DFT results

Within DFT-PBEsol, the strontium silver gallium silicide SrAg2GaSi [I4mm, No. 107] is found to have a lowest optical-branch frequency at the BZ center (negative for an imaginary mode) of 65.41 1/cm, an e-ph resistivity at 300 K (I ∥ ab) of 19.30 uOhm cm, an e-ph resistivity at 300 K (I ∥ c) of 9.557 uOhm cm, an electron-phonon coupling strength λ of 0.369 and a mean free path le of conduction electrons at 300 K of 10.00 nm.